With DFT (r2SCAN), we obtain for spinel Y2MgS4 in Fd-3m an energy spacing of the two uppermost valence bands of 0.00 eV.
With DFT (r2SCAN), we obtain for PtIn$_{8}$O$_{8}$ in Fm-3m an energy spacing of the two uppermost valence bands of 0.00 eV.
With DFT (r2SCAN), we obtain for SrAg2GeSe2S2 in C2 an energy spacing of the two uppermost valence bands of 1.74 eV.
Calculations on Ra(OH)Br in Pnma with DFT (r2SCAN) yield an energy spacing of the two uppermost valence bands of 0.09 eV.
With r2SCAN+rVV10, we obtain for PbAt2 in R-3m an energy spacing of the two uppermost valence bands of 0.61 eV.
With r2SCAN+rVV10, we obtain for C$_{5}$H$_{7}$ClN$_{2}$O$_{3}$S in P2$_{1}$/c an energy spacing of the two uppermost valence bands of 0.00 eV.
Calculations on C$_{15}$H$_{8}$O$_{7}$S in P-1 with r2SCAN+rVV10 yield an energy spacing of the two uppermost valence bands of 0.00 eV.
Calculations on K$_{2}$SrGeO$_{4}$ in I-4 with DFT (r2SCAN) yield an energy spacing of the two uppermost valence bands of 0.00 eV.
Calculations on CsCaHfF$_{7}$ in Cmcm with DFT (r2SCAN) yield an energy spacing of the two uppermost valence bands of 0.00 eV.
With DFT (r2SCAN), we obtain for K$_{4}$CdZnGe$_{2}$ in C2/m an energy spacing of the two uppermost valence bands of 0.66 eV.
With r2SCAN+rVV10, we obtain for C$_{15}$H$_{10}$Cl$_{2}$N$_{2}$O$_{2}$ in P-1 an energy spacing of the two uppermost valence bands of 0.00 eV.
Calculations on FeAsTe in P2$_{1}$ with DFT (r2SCAN) yield an energy spacing of the two uppermost valence bands of 0.08 eV.
With r2SCAN+rVV10, we obtain for NaPbYBr$_{6}$ in P-31c an energy spacing of the two uppermost valence bands of 0.27 eV.
Calculations on C$_{12}$H$_{32}$N$_{2}$O$_{20}$P$_{4}$Sn$_{6}$ in P-1 with r2SCAN+rVV10 yield an energy spacing of the two uppermost valence bands of 0.16 eV.
Calculations on Cs$_{2}$N$_{2}$Te in R-3m with r2SCAN+rVV10 yield an energy spacing of the two uppermost valence bands of 0.00 eV.
Calculations on KBa$_{2}$AcS$_{4}$ in P2/m with r2SCAN+rVV10 yield an energy spacing of the two uppermost valence bands of 0.00 eV.